Calculated properties

* rhombohedral KAlC2O6 (space group R-3), N-on-O substitution, 16.7% N substitution: r2SCAN M_tot per cell 1 μ_B, largest local spin magnetic moment μ_spin 0.462 μ_B
* monoclinic Sc6Zr2O (space group C2/m), (100) facet, slab thickness = 11.6 Å: PBEsol work function φ 3.41 eV
* monoclinic Pd8Te7Cl (space group Cm), closely spaced impurity pair: HSE06 density of states N(E) averaged over approximately EF ± 0.4 eV 0.412 states/eV per atom
* KCoCl3 (space group P63/mmc), (10-10) surface, 17.7 Å film: vdW-DF2 density of states N(E) averaged over approximately EF ± 0.2 eV 0.825 states/eV per atom, spin polarisation in the vicinity of the Fermi level -98.77 %, largest local spin magnetic moment μ_spin 2.479 μ_B
* monoclinic Mg2Cd2Se3Te (space group C2), Cu-on-Cd substitution, 25% Cu substitution: HSE06 theoretical largest energy gap near the Fermi level 1.917 eV, theoretical HOMO-LUMO gap 0.000 eV
* trigonal Nb3W2Mo4 (space group P-3m1), (10-10) facet, slab thickness = 15.5 Å: r²SCAN+SOC density of states N(E) averaged over approximately EF ± 0.2 eV 0.641 states/eV per atom
* orthorhombic In6P2AsSb3 (space group Pmm2), neutral In interstitial, supercell size: 24 atoms, reference: pure elements: LDA (remark: doubtful: it includes the strain energy of another functional's geometry) formation enthalpy 1.46 eV
* In2AlSb3 (space group Cmc21), (010) surface, 9.1 Å film: HISS work function φ 4.47 eV
* tetragonal Zr3Se2 (space group I4/mmm), (100) facet, slab thickness = 5.5 Å: PBEsol surface energy 1.65 J/m²
* Al2Se5 (space group C2/m), sheet, 2 layers: HSE06+D3 theoretical band gap Eg 2.31 eV
* tetragonal NdCoSb2 (space group P4/nmm), (100) facet, slab thickness = 4.3 Å: PBEsol+DMFT largest long-lived d-shell local moment in the paramagnetic state 0.240 μ_B, largest instantaneous d-shell magnetic moment 1.407 μ_B, QP mass enhancement 1.293
* tetragonal Ba4MgIn (space group P4/mmm): EV93 (remark: doubtful) density of states N(E) averaged over approximately EF ± 0.2 eV 0.846 states/eV per atom